Computed values

Sc₂(HPO₃)₃ (#176) by r2SCAN meta-GGA -> formation enthalpy -2.4 eV atom⁻¹
GaCr(BO₃)₂ (#148), 300 K by r2SCAN+U -> median free path ℓ of the phonons that carry heat 69 nm, median group velocity v_g of the heat carriers 4.8 km/s, thermal-conductivity-weighted median phonon lifetime 13 ps
tavorite LiV(PO₄)F by r2SCAN+U -> single-axis rms displacement u_rms (Li, 298 K) 0.139 Å, single-axis rms displacement u_rms (V, 298 K) 0.066 Å, single-axis rms displacement u_rms (P, 298 K) 0.066 Å, single-axis rms displacement u_rms (O, 298 K) 0.089 Å, single-axis rms displacement u_rms (F, 298 K) 0.089 Å
BaSr₂CrO₅ (#140), 300 K by r2SCAN+U -> lattice thermal conductivity along the a axis within a single 100 nm grain 1.6 W/(m K), κ_L along b in a single 100 nm grain 1.6 W/(m K), κ_L along c in a single 100 nm grain 1.5 W/(m K)
HgP₂ (#160) by r2SCAN and r2SCAN+rVV10 -> n (E ⊥ c) 4.434, index of refraction for c-polarized light 3.322
InAl₂N₃ (#36), 300 K by r2SCAN meta-GGA -> lattice thermal conductivity along the a axis within a single 100 nm grain 13 W/(m K), κ_L along b in a single 100 nm grain 14 W/(m K), κ_L along c in a single 100 nm grain 19 W/(m K)
Tm₂Ru₂O₇ (#227) by r2SCAN meta-GGA -> average self-force constant of Tm 191 N/m, average self-force constant of Ru 463 N/m, average self-force constant of O 212 N/m
CoNiSi₄ (#123) by r2SCAN meta-GGA -> temperature derivative of thermal pressure in the a direction at 300 K 4.6 MPa/K, b-axis thermal pressure coefficient at 300 K 4.6 MPa/K, temperature derivative of thermal pressure in the c direction at 300 K 4.5 MPa/K